Task: estimate the DFT-r2SCAN result for an In atom (neighbours O at 2.06, 2.18, 2.20, 2.27 and 2.29 Å; nearest metal Zn at 2.92 Å; 2.08 Å from the defect) at an O vacancy (charge +1; the missing O was bonded to 2 In and 1 Ga; nearest metals In at 2.0 Å, Ga at 2.0 Å, In at 2.1 Å, Ga at 3.3 Å and Zn at 3.5 Å) in a-InGaZnO4 obtained at a quenching rate of 3 K ps⁻¹ (remark: a learned potential made the glass; it may ionize in a larger cell; this form is never the stable one in HSE06).
Answer: s-orbital spin population in the atom's PAW sphere 0.028 electrons, n_p↑ − n_p↓ within the atomic PAW sphere 0.022 electrons and net spin of d character in the atom's projector augmented-wave sphere 0.008 electrons

Task: estimate the rev-vdW-DF2//r2SCAN+rVV10 result for the reaction O-H* + Hf(MeCp)2Me2 → O-Hf(MeCp)2Me* + CH4 (Hf(MeCp)2Me2 = dimethylbis(methylcyclopentadienyl)hafnium) on a-SiO2 (4.1 OH/nm²) (A = 1.45 nm² per cell) (remark: r2SCAN+rVV10 missed its lab check on barriers; one patch of a glass that a learned potential made; the slab has a lower form).
Answer: barrier height measured from the adsorbed state 0.49 eV and saddle-point energy relative to the isolated reactants -0.45 eV